Computed values

Within ωB97M-V/C-PCM//B3LYP-D4, aqueous-phase scission of the tin–oxygen bond in Sn(OH)₃-OSn(OH)₃ (a molecular model for SnO₂) by the HF₂⁻ ion (3 added explicit waters, c(etchant) = 1 mol/L, via initial addition of the new group to the metal) (remark: this method missed its lab check; the change with temperature is unreliable; the metal has fewer neighbors than in many solids, so may react far more easily than its film; the metal may hold too few waters; ωB97M-V's barriers on metals are below measured ones; forms with a further bridge, which can be much lower, were left out) is found to have a log10 of the Eyring rate per bond in s⁻¹ (80 °C, 1 mol/L of etchant) of 5.3.
Within ωB97M-V/C-PCM//B3LYP-D4, the aqueous cleavage of the Si-O bond of Si(OH)F2-OH by water (3 further explicit waters, in pure water, associative path) (remark: this method missed its lab check; the change with temperature is unreliable) is found to have a log10 of the Eyring rate per bond in s⁻¹ (80 °C, in pure water) of 5.7 and a log10 of the Eyring rate per bond in s⁻¹ (160 °C, in pure water) of 5.3.
the aqueous Y(OH)F(H₂O)-OY(OH)₂(H₂O) + H₃PO₄ reaction (Y–O cleavage, Y₂O₃ cluster model) (3 added explicit waters, c(etchant) = 1 mol/L, via initial addition of the new group to the metal) was studied in ωB97M-V/C-PCM//B3LYP-D4 (remark: this method missed its lab check; the change with temperature is unreliable; the vibrations don't confirm a saddle; the metal has fewer neighbors than in many solids, so may react far more easily than its film; the metal may hold too few waters; ωB97M-V's barriers on metals are below measured ones; forms with a further bridge, which can be much lower, were left out), where its log10 of the Eyring rate per bond in s⁻¹ (80 °C, 1 mol/L of etchant) equals 2.4 and its log10 of the Eyring rate per bond in s⁻¹ (160 °C, 1 mol/L of etchant) equals 4.1.
Within r2SCAN-D4/SMD//B3LYP-D4, breaking of the Si–O bond in the SiO₂ model compound Si(OSiH₃)(OH)₂-OH by HF combined with H₃PO₄ under aqueous conditions (3 additional explicit water molecules, 1 M preassociated etchant, associative pathway) (remark: this method missed its lab check; the change with temperature is unreliable) is found to have a log10 of the Eyring rate per bond in s⁻¹ (80 °C, 1 mol/L of preassociated etchant) of 4.2 and a log10 of the Eyring rate per bond in s⁻¹ (160 °C, 1 mol/L of preassociated etchant) of 3.6.
Within r2SCAN-D4/SMD//B3LYP-D4, splitting of Si(CH₃)(OH)₂–OSiH₃ (a cluster mimicking low-k organosilica) at the Si–O bond by F⁻ in water (associative path, 1 extra explicit water, 1 M etchant) (remark: this method missed its lab check; the change with temperature is unreliable; with so few waters the barrier may be far off) is found to have a log10 of the Eyring rate per bond in s⁻¹ (80 °C, 1 mol/L of etchant) of 6.6.
the aqueous-phase scission of the Si-O linkage by HF₂⁻ in the Si(CH₃)(OH)₂-OSiH₃ cluster representing an organosilicate low-κ dielectric (associative pathway, 6 additional explicit waters, etchant concentration 1 mol/L) was studied in ωB97M-V/C-PCM//B3LYP-D4 (remark: this method missed its lab check; the change with temperature is unreliable), where its log10 of the Eyring rate per bond in s⁻¹ (80 °C, 1 mol/L of etchant) equals 1.0.
Within LC-ωPBE-D3(BJ)/SMD//B3LYP-D4, the aqueous VO(OH)₂-OVO(OH)₂ + HCl reaction (V–O cleavage, V₂O₅ cluster model) (reactants plus 3 explicit H2O, preformed etchant complex conc. 1 M, incoming group attaches to the metal first) (remark: this method missed its lab check; the change with temperature is unreliable; the metal has fewer neighbors than in many solids, so may react far more easily than its film; the metal may hold too few waters; ωB97M-V's barriers on metals are below measured ones; forms with a further bridge, which can be much lower, were left out) is found to have a log10 of the Eyring rate per bond in s⁻¹ (80 °C, 1 mol/L of preassociated etchant) of 3.8.
Si-H bond breaking of SiH(CH₃)₂-H, modeling H-rich SiC or SiCO, by HF₂⁻ in aqueous medium (1 M etchant, +3 explicit H2O, direct reaction, no adduct formed) was studied in LC-ωPBE-D3(BJ)/SMD//B3LYP-D4 (remark: this method missed its lab check; the change with temperature is unreliable), where its log10 of the Eyring rate per bond in s⁻¹ (80 °C, 1 mol/L of etchant) equals -1.1.